Calculated properties

* InGa6Sn (Amm2): r²SCAN Fermi-level density of states g(E_F) in the presence of SOC 0.39 per eV per atom
* SrCePt2As2 (P-3m1): r²SCAN Fermi-level density of states g(E_F) in the presence of SOC 0.85 per eV per atom
* W2RhPt2 (C2/m): r²SCAN Fermi-level density of states g(E_F) in the presence of SOC 0.71 per eV per atom, spin-orbit-corrected cohesive energy E_coh 6.32 eV/atom
* Ti2Rh5Ir (Amm2): r²SCAN Fermi-level density of states g(E_F) in the presence of SOC 0.74 per eV per atom, spin-orbit-corrected cohesive energy E_coh 5.91 eV/atom
* BiCu2O3 (P2_1/c): r²SCAN Fermi-level density of states g(E_F) in the presence of SOC 0.24 per eV per atom
* AuPu(PO4)2 (C2/m): r²SCAN Fermi-level density of states g(E_F) in the presence of SOC 0.31 per eV per atom
* Rh2Pt (Immm): r²SCAN Fermi-level density of states g(E_F) in the presence of SOC 1.54 per eV per atom, spin-orbit-corrected cohesive energy E_coh 5.25 eV/atom
* PtAu3 (C2/m): r²SCAN Fermi-level density of states g(E_F) in the presence of SOC 0.40 per eV per atom